Calculated properties

Compound	Case	Functional	Remark	Result
dried amorphous SiO₂ surface with strained, exposed Si and a free OH density of 1.4 nm⁻²	Cl atom (in Cl3Zr; bonded to Zr; one of 3 alike) of reacted ZrCl4 (split into Cl3Zr (on O) and Cl (on Si)), adsorption density 0.69 nm⁻²	PBEsol ΔSCF on r2SCAN+rVV10 geometries	its lab check passed, but had no case like this; one small patch, and a learned potential made the glass; the surface is metastable, as it has a lower form; other products may be lower	EB(Cl 2p3/2) (adsorbate-free surface E_vac = 0, calibrated to one experimental line) 205.21 eV
hydroxylated α-Al₂O₃(0001) surface with 15.3 bridging OH groups per nm²	Cl atom (in Cl4Mo; bonded to Mo; one of 4 alike) of the adsorbed product of the step O-H* + MoCl5 → O-MoCl4* + HCl, adsorption density 0.73 nm⁻²	PBEsol ΔSCF on r2SCAN+rVV10 geometries	its lab check passed, but had no case like this; the product may have lower forms	EB(Cl 2p3/2) (adsorbate-free surface E_vac = 0, calibrated to one experimental line) 202.77 eV
bare β-Si3N4(0001)	Cl atom (bonded to B, and to Si of the surface; one of 3 alike) of intact adsorbed BCl3, coverage 0.67 per nm²	PBEsol ΔSCF on r2SCAN+rVV10 geometries	its lab check passed, but had no case like this; the surface is metastable, as it has a lower form; at best metastable, as a reacted form is lower	EB(Cl 2p3/2) (adsorbate-free surface E_vac = 0, calibrated to one experimental line) 206.66 eV
unpassivated germanium (100) in the p(2×2) tilted-dimer structure	Cl atom (in ClMoO2; bonded to Mo) of the adsorbed product of the step MoO2Cl2 → MoO2Cl* + Cl*, adsorption density 0.78 nm⁻²	r2SCAN ΔSCF on r2SCAN+rVV10 geometries	its lab check passed, but had no case like this; the product may have lower forms; less sure, as electrons probably drifted into a level that the hole pulls down	EB(Cl 2p3/2) (adsorbate-free surface E_vac = 0, calibrated to one experimental line) 203.47 eV
uncovered (110) face of molybdenum	Cl atom (bonded to 3 Mo of the surface; one of 3 alike) of the adsorbed product of the step TiCl2* → TiCl* + Cl* (earlier: TiCl4 dissociates at its bond to Cl, then the fragment gives Cl to the face), adsorption density 0.89 nm⁻²	PBEsol ΔSCF on r2SCAN+rVV10 geometries	its lab check passed, but had no case like this; the product may have lower forms	Cl 2p3/2 core-level binding energy (CLBE, Fermi-level reference, aligned to one measured peak) 199.42 eV
uncovered (111) face of copper	Cl atom (bonded to Si; one of 2 alike) of intact adsorbed SiCl2, adsorption density 1.14 nm⁻²	r2SCAN ΔSCF on r2SCAN+rVV10 geometries	its lab check passed, but had no case like this; at best metastable, as a reacted form is lower	Cl 2p3/2 core-level binding energy (CLBE, Fermi-level reference, aligned to one measured peak) 198.85 eV
unpassivated silicon (100) in the p(2×2) tilted-dimer structure	Cl atom (bonded to Si of the surface; one of 3 alike) of reacted GaCl3 (split into Ga (on Si) and 3 × Cl (on Si)), adsorption density 0.85 nm⁻²	r2SCAN ΔSCF on r2SCAN+rVV10 geometries	its lab check passed, but had no case like this; other products may be lower	EB(Cl 2p3/2) (adsorbate-free surface E_vac = 0, calibrated to one experimental line) 204.11 eV
pristine CoSi₂(111) terminated by a complete Si–Co–Si triple layer	Cl atom (bonded to Si and Co of the surface) of reacted MoCl5 (split into Cl3Mo (on Co and Si), Cl (on Co and Si) and Cl (on Si)), adsorption density 0.91 nm⁻²	r2SCAN ΔSCF on r2SCAN+rVV10 geometries	its lab check passed, but had no case like this; other products may be lower	Cl 2p3/2 core-level binding energy (CLBE, Fermi-level reference, aligned to one measured peak) 198.77 eV
bare Ir(111)	Cl atom (bonded to 3 Ir of the surface) of the adsorbed product of the step BCl3 → BCl2* + Cl*, coverage 0.98 per nm²	r2SCAN ΔSCF on r2SCAN+rVV10 geometries	its lab check passed, but had no case like this; the product may have lower forms	Cl 2p3/2 core-level binding energy (CLBE, Fermi-level reference, aligned to one measured peak) 198.74 eV
structural model 2 of SiO₂ on (001)-oriented Si	added Cl atom (unbonded; 0.7 Å into the amorphous SiO2 from the interface) at a regular Si-Si bond with added Cl (charge -1; 1.1 Å into the Si from the interface) in a stack	PBEsol ΔSCF on HSE06 geometries	atoms' shifts narrowly missed their lab check; one small model of the interface; the passivant doesn't stay bonded at the defect	EB(Cl 2p3/2) relative to the Si VBM, calibrated with one experimental line 196.60 eV
hydroxylated monoclinic HfO₂(1̄11) surface (2.3 terminal OH/nm², 2.3 bridging OH/nm²)	Cl atom (in C10H10ClHf; bonded to Hf, and to Hf of the surface) of the adsorbed product of the step O-H* + HfCp2Cl2 → O-Hf(C5H5)2Cl* + HCl, adsorption density 0.76 nm⁻²	HSE06 ΔSCF on r2SCAN+rVV10 geometries	its lab check passed, but had no case like this; the product may have lower forms	EB(Cl 2p3/2) (adsorbate-free surface E_vac = 0, calibrated to one experimental line) 204.13 eV
clean amorphous InGaZnO₄ surface	Cl atom (bonded to Hf, and to Zn of the surface) of intact adsorbed HfCl4, adsorption density 0.86 nm⁻²	r2SCAN ΔSCF on r2SCAN+rVV10 geometries	its lab check passed, but had no case like this; one small patch, and a learned potential made the glass	EB(Cl 2p3/2) (adsorbate-free surface E_vac = 0, calibrated to one experimental line) 205.00 eV
uncovered (111) face of rhodium	Cl atom (bonded to 3 Rh of the surface; one of 2 alike) of reacted Si2Cl6 (split into 2 × Cl2Si (on Rh) and 2 × Cl (on Rh)), adsorption density 1.01 nm⁻²	r2SCAN ΔSCF on r2SCAN+rVV10 geometries	its lab check passed, but had no case like this; other products may be lower	Cl 2p3/2 core-level binding energy (CLBE, Fermi-level reference, aligned to one measured peak) 198.47 eV
hydroxylated MgO(111) surface with 13.1 bridging OH groups per nm²	Cl atom (in Cl3Hf; bonded to Hf; accepting an H bond from O; one of 3 alike) of the adsorbed product of the step O-H* + HfCl4 → O-HfCl3* + HCl, adsorption density 1.09 nm⁻²	r2SCAN ΔSCF on r2SCAN+rVV10 geometries	its lab check passed, but had no case like this; the product may have lower forms	EB(Cl 2p3/2) (adsorbate-free surface E_vac = 0, calibrated to one experimental line) 201.33 eV
gaseous chloromethane (CH3Cl)	Cl atom (bonded to C), isolated molecule	r2SCAN ΔSCF on r2SCAN+rVV10 geometries	-	Cl 2p3/2 BE (vs. E_vac, one-point calibration to experiment) 206.25 eV; Cl 2p3/2 core-level shift with respect to H-bound Cl in gaseous HCl -1.14 eV; Cl 2p3/2 initial-state shift vs. H-bound Cl in HCl(g) -0.55 eV; electronic relaxation part of the chlorine 2p3/2 XPS shift, referenced to Cl attached to H in HCl vapour -0.59 eV
NiSi(010) (clean surface, Pnma indexing, b = shortest axis)	Cl atom (in Cl4Mo; bonded to Mo, and to Ni of the surface) of reacted MoCl5 (split into Cl4Mo (on Ni and Si) and Cl (on Si)), adsorption density 0.89 nm⁻²	PBEsol ΔSCF on r2SCAN+rVV10 geometries	its lab check passed, but had no case like this; the thin slab distorts; the surface is metastable, as it has a lower form; other products may be lower	Cl 2p3/2 core-level binding energy (CLBE, Fermi-level reference, aligned to one measured peak) 198.43 eV
clean (110) surface of NiAl	Cl atom (bonded to Al and 2 Ni of the surface) of reacted SnCl4 (split into Cl3Sn (on Al and Ni) and Cl (on Al and Ni)), adsorption density 1.08 nm⁻²	PBEsol ΔSCF on r2SCAN+rVV10 geometries	its lab check passed, but had no case like this; other products may be lower	Cl 2p3/2 core-level binding energy (CLBE, Fermi-level reference, aligned to one measured peak) 198.96 eV
uncovered (0001) face of ruthenium	Cl atom (bonded to H, and to Ru of the surface) of intact adsorbed HCl, adsorption density 0.99 nm⁻²	r2SCAN ΔSCF on r2SCAN+rVV10 geometries	at best metastable, as a reacted form is lower	Cl 2p3/2 core-level binding energy (CLBE, Fermi-level reference, aligned to one measured peak) 200.49 eV
uncovered (110) face of tungsten	Cl atom (bonded to 3 W of the surface; one of 2 alike) of the adsorbed product of the step MoCl4* → MoCl3* + Cl* (earlier: MoCl5 dissociates at its bond to Cl), adsorption density 0.88 nm⁻²	RPBE ΔSCF on r2SCAN+rVV10 geometries	its lab check passed, but had no case like this; the product may have lower forms	Cl 2p3/2 core-level binding energy (CLBE, Fermi-level reference, aligned to one measured peak) 199.52 eV
structurally distorted (100)-oriented cubic TaN with a bare surface	Cl atom (bonded to Ta of the surface) of reacted SiH2Cl2 (split into ClH2Si (on Ta) and Cl (on Ta)), adsorption density 0.65 nm⁻²	r2SCAN ΔSCF on r2SCAN+rVV10 geometries	its lab check passed, but had no case like this; the thin slab distorts; the surface is metastable, as it has a lower form; the slab is probably too thin, so it may be 0.4 eV off; other products may be lower	Cl 2p3/2 core-level binding energy (CLBE, Fermi-level reference, aligned to one measured peak) 198.45 eV
bare TiN(100)	Cl atom (bonded to Si) of intact adsorbed Si2Cl6, coverage 0.86 per nm²	RPBE ΔSCF on r2SCAN+rVV10 geometries	its lab check passed, but had no case like this; partly dissociated, with a bond stretched by over 18%; a charge-transfer final state, so the main line may lie higher	Cl 2p3/2 core-level binding energy (CLBE, Fermi-level reference, aligned to one measured peak) 199.47 eV
clean (110) surface of RuAl	Cl atom (in ClSi; bonded to Si) of reacted SiH2Cl2 (split into ClSi (on Ru), 2 × H (on Ru) and Cl (on Al and Ru)), adsorption density 1.00 nm⁻²	r2SCAN ΔSCF on r2SCAN+rVV10 geometries	its lab check passed, but had no case like this; other products may be lower	Cl 2p3/2 core-level binding energy (CLBE, Fermi-level reference, aligned to one measured peak) 199.16 eV